DFT results

Cr4N4Na (I4/m) | r2SCAN | formation energy from the elements -0.6 eV per atom